First-principles data

- gas-phase reaction Ru(EtCp)2 + H2O → Ru(EtCp)(OH) + EtCpH: CCSD(T)//PBE0-D3(BJ) (remark: not checked against measurements; the saddle lies below the separated products; the barrier from the reactants' complex may be much higher) activation enthalpy at 298 K (one step, from separated reactants) 212.2 kJ/mol
- gas-phase protolysis RhCp(CO)2 + N2H4 → Rh(NH2NH)(CO)2 + CpH: PBE0-D3(BJ)//ωB97X-D3(BJ) (remark: the same calculation in ωB97M-V missed its lab check on activation energies) activation enthalpy at 298 K (from separated reactants, singlet path) 113.8 kJ/mol
- gas-phase reaction NbCl5 + H2 → NbHCl4 + HCl: r2SCAN-D4//PBE0-D3(BJ) (remark: not checked against measurements; the saddle lies below the separated products) activation enthalpy at 298 K (one step, from separated reactants) 101.9 kJ/mol
- silylation channel of the gas-phase SiCl(CH3)3 + SiH4 reaction leading to CH3SiCl(CH3)SiH3 + CH4: CCSD(T)//ωB97X-D3(BJ) (remark: not checked against measurements) activation enthalpy at 298 K (from separated reactants, singlet path) 319.6 kJ/mol
- gas-phase reaction GaH2(nPr) → GaH3 + propene: r2SCAN-D4//PBE0-D3(BJ) (remark: the same calculation in ωB97M-V missed its lab check; the saddle lies below the separated products) activation enthalpy at 298 K (one step) 102.7 kJ/mol
- protolysis reaction MoCl5(g) + (CH3)3CNH2(g) → Mo((CH3)3CNH)Cl4(g) + HCl(g): ωB97M-V//ωB97X-D3(BJ) (remark: this method missed its lab check on activation energies) activation enthalpy at 298 K (from separated reactants, doublet path) 15.7 kJ/mol
- gas-phase reaction Ru(tmm)(CO)2 + Si(OH)(CH3)(OSiH3)2 → RuH(OSi(CH3)(OSiH3)2)(tmm)(CO)2, second reactant: a molecular model of a silanol beside a methyl; surface modeled: a low-k organosilicate; tmm: trimethylenemethane: r2SCAN-D4//ωB97X-D3(BJ) (remark: not checked against measurements; the saddle lies below the product) activation enthalpy at 298 K (from separated reactants, singlet path) 49.4 kJ/mol
- gas-phase reaction SeH2 + H2O → SeH(OH) + H2: r2SCAN-D4//PBE0-D3(BJ) (remark: not checked against measurements; the barrier from the reactants' complex may be much higher) activation enthalpy at 298 K (one step, from separated reactants) 344.6 kJ/mol
- the gas-phase silylation MoH2Cp2 + Si2H6 → MoH(SiH3)Cp2 + SiH4: PBE0-D3(BJ)//ωB97X-D3(BJ) (remark: not checked against measurements; a lower saddle may exist) activation enthalpy at 298 K (from separated reactants, singlet path) 155.6 kJ/mol
- gas-phase reaction Sn(iPr)Cl3 → SnHCl3 + propene: PBE0-D3(BJ) (remark: not checked against measurements) activation enthalpy at 298 K (one step) 308.7 kJ/mol, activation entropy at 298 K and 1 bar (one step) -4 J/(mol K)
- the gas-phase reaction HfCl4 + Si(NH2)4 → Hf(NHSi(NH2)3)Cl3 + HCl, second reactant: a molecular model of an amino group; surface modeled: silicon nitride: PBE0-D3(BJ)//ωB97X-D3(BJ) (remark: not checked against measurements; the saddle lies below the separated products; another of the model's groups binds in the highest saddle, which may lie too low) activation enthalpy at 298 K (from separated reactants, singlet path) -21.7 kJ/mol
- gas-phase reaction InCl2(NEtMe) → InHCl2 + MeN=CHMe: ωB97M(2)//PBE0-D3(BJ) (remark: not checked against measurements) activation enthalpy at 298 K (one step) 148.3 kJ/mol